DFT results

an isolated pair of neutral C and Fe atoms, lowest electronic state found, classical scattering by the repulsive part of the potential, by centre-of-mass energy by scalar-relativistic LDA (remark: not checked against measurements) => cross section for momentum transfer at an energy of 100 eV 1.73 Å², cross section for momentum transfer at an energy of 300 eV 1.04 Å², cross section for momentum transfer at an energy of 1000 eV 0.487 Å², cross section for momentum transfer at an energy of 3000 eV 0.200 Å²
boron–magnesium neutral-atom pair in isolation, lowest electronic state obtained, classical binary collision, repulsive part of the potential only, energy in the centre-of-mass frame by scalar-relativistic Hartree-Fock (remark: not checked against measurements) => cross section for momentum transfer at an energy of 100 eV 1.60 Å², cross section for momentum transfer at an energy of 300 eV 0.773 Å², cross section for momentum transfer at an energy of 1000 eV 0.299 Å², cross section for momentum transfer at an energy of 3000 eV 0.0965 Å²